{"compound": "TiCo2CuAlGa", "space_group": "Pmm2, #25", "system": "Pmm2 order with 0% unlike pairs", "method": "revTPSS", "remark": "doubtful: it includes the strain energy of another functional's geometry", "energy relative to the Pmm2 ordering with 50% unlike pairs [meV per atom]": -1.990}